Calculated properties

formula	case	theory	remark	reactant adsorption energy (negative if bound) [eV]	ΣE(isolated products) − ΣE(isolated reactants) [eV]	reaction energy ΔE at the most favourable site found (isolated reactants to isolated products) [eV]	energy of reaction from infinitely separated reactants to surface-bound products prior to desorption [eV]	E_des of the gaseous product [eV]
α-cristobalite SiO2(101) slab terminated by 4.9 single Si–OH groups per nm² of surface	etch step (*NH)SiF2(CH3) + HF(g) → *NH2 + SiF3(CH3)(g) (HF breaking the last Si-N back bond), 1.63 nm² supercell	r2SCAN+rVV10	not checked against measurements	-0.50	-0.53	-0.64	-1.02	0.49